[PBEsol] AlGa2PAs2(010) in Imm2, 5.9 Å film: surface energy = 0.74 J/m2
[PBE] PtHfSi2(100) in Pmn2_1, 4.1 Å film: surface energy = 1.17 J/m2
[PBEsol] MoWSi4(100) in C2/m, 15.7 Å film: surface energy = 2.72 J/m2
[PBEsol] Ni2Si in Pnma, (010) surface, 5.6 Å film: surface energy = 2.28 J/m2
[PBE] TiSe in Pnma, (001) surface, 9.4 Å film: surface energy = 1.04 J/m2
[PBEsol] SnPb2Mg3Se6 in C2/m, (010) surface, 12.4 Å film (remark: doubtful: it includes the strain energy of another functional's geometry): surface energy = 0.51 J/m2
[PBEsol] NiPdSi(11-20) in P3m1, 5.9 Å film: surface energy = 1.72 J/m2
[r²SCAN] alpha-GeTe in R3m, (11-20) surface, 10.4 Å film (remark: doubtful: it includes the strain energy of another functional's geometry): surface energy = 0.30 J/m2
[SevenNet-l3i5 (machine-learned potential)] FePtNi2 in Pmmm, (110) surface, 8.4 Å film: surface energy = 1.86 J/m2
[r²SCAN] KLiAu2S2 in Amm2, (010) surface, 14.7 Å film (remark: doubtful: it includes the strain energy of another functional's geometry): surface energy = 0.04 J/m2
[PBE] AlInZnS4(11-20) in R3m, 9.9 Å film: surface energy = 0.35 J/m2
[PBE] ZrTiO4 in I-4m2, (100) surface, 9.7 Å film (remark: doubtful: it includes the strain energy of another functional's geometry): surface energy = 0.69 J/m2
[PET-OMat-S (machine-learned potential)] C49-TiSi2(100), 5.3 Å film: surface energy = 1.98 J/m2
[MACE-MPA-0 (machine-learned potential)] In2AlPAs2 in P3m1, (11-20) surface, 8.4 Å film: surface energy = 0.51 J/m2
[PET-OMat-S (machine-learned potential)] NiCoSi2As2(11-20) in R3m, 4.1 Å film: surface energy = 0.79 J/m2
[optB88-vdW] TaTiC2(110) in P4/mmm, 13.3 Å film (remark: doubtful: it includes the strain energy of another functional's geometry): surface energy = 1.87 J/m2